Simulation summary

HSE06 on r2SCAN geometries gives an extra Be atom in fluorosilicate glass (SiOF) with 7% F (mean over cells' lowest sites) (remark: not checked against measurements; the glass is a bond-switching model) a transition level above valence band (+2/0) of 3.74 eV. RPBE gives Th diffusion along the coincidence interface of Ir(111) with bcc Ta(110) (matched at 6:5 surface cells, rotated by 19.5°, Ta strained by 0.8% and -1.3%) (remark: the same calculation in r2SCAN missed its lab check; an idealized interface; may depend on the cell's width) a migration barrier of the pair of substitutional Th and a vacancy on Ir sites (along [-101]) of 2.13 eV and a migration barrier of the pair of substitutional Th and a vacancy on Ir sites (along [1-21]) of 2.13 eV.